DFT results

Q: What does DFT-PBEsol give for Au6CdZrSe4S2 (space group P1)?
A: The ΔE_mix vs. R3 Au6CdZrSe6 and R3 Au6CdZrS6 is 8.021 meV per atom.

Task: estimate the DFT-PBE result for the (100) surface of CoCuAl (space group I4mm) (5.7 Å film).
Answer: electron work function 4.46 eV

Task: estimate the DFT-r2SCAN result for Al3GaIn4O12 (space group R3).
Answer: electron band mass 0.27 m_e

Q: What does DFT-PBE give for In2Ni3Sb2(001) surface (space group C2/m) (5.1 Å film)?
A: The average distance from each atom to its closest neighbor is 2.543 angstrom, the separation of the film's two opposite outermost atomic planes is 3.025 angstrom and the minimum nearest-neighbour distance is 2.445 angstrom.